An O atom (bonded to 1 In and 2 Zn at 1.94 to 2.06 Å) in amorphous InGaZnO₄ with a low mass density of 5.24 g cm⁻³ (sample 4, generated by quenching, no defect introduced) was studied in LAK on r2SCAN geometries (remark: such values missed their lab check; a learned potential made the glass), where its quadrupole coupling C_Q of ¹⁷O equals 4.87 MHz.